First-principles data

formula, space group, system, functional, density of states within about 0.4 eV of the Fermi level [states/eV per atom]
tetragonal Ga₃InIr₄La₂, P4̄m2, "lead-on-indium substitution, 1 of 4 replaced", r²SCAN+SOC, 0.473